hydroxylated monoclinic HfO₂(001), with 7.6 bridging OH per nm², reaction O-H* + AlEt3 → O-AlEt2* + C2H6 (first ligand exchange), 1.06 nm² cell
functional: HSE06-D3(BJ)//r²SCAN+rVV10
calculated gap of the thin slab with its surface states (before the step): 5.94 eV
highest occupied level of the slab (before the step, relative to vacuum): -7.85 eV
lowest unoccupied level of the slab (before the step, relative to vacuum): -1.92 eV
calculated gap of the thin slab with its surface states (at the transition state): 4.77 eV
calculated gap of the thin slab with its surface states (after the step, with any gaseous product gone): 4.72 eV
highest occupied level of the slab (after the step, with any gaseous product gone, relative to vacuum): -6.64 eV

monoclinic gallia, Fe_Ga-Ca_Ga pair, charge +1, spin 3/2, on the Ga site with 6 O at a mean 2.00 Å and the Ga site with 6 O at a mean 2.00 Å, about C1 symmetry, nucleus: O with 1 Fe at 1.83 Å and 2 Ga at 1.90 to 2.02 Å, 1.83 Å from the atom with the most spin
functional: HSE06
remark: the ground state is unsure
net p spin on the atom (in its PAW sphere): 0.018 electrons